Simulation summary

Within DFT (PBE), RuRh2Co2 (I4/mmm) is found to have a V/N of 13 Å³/atom. Within PET-OMAD-S (machine-learned potential), Ga₃As₂Sb (I4̄m2, No. 119) is found to have a Voigt–Reuss–Hill shear modulus of 33.88 GPa, an E_VRH of 84.88 GPa, an elastic tensor component C11 of 108.5 GPa, an elastic tensor component C12 of 22.04 GPa, an elastic tensor component C13 of 42.02 GPa and an elastic tensor component C33 of 85.41 GPa.